Computed values

compound  symmetry  theory  magnetic moment per atom [μB/atom]
In2SiTe5  Cc  r2SCAN+rVV10  0.00
Zn₂TiWN₄  P6₃/mmc, #194  r2SCAN meta-GGA  0.00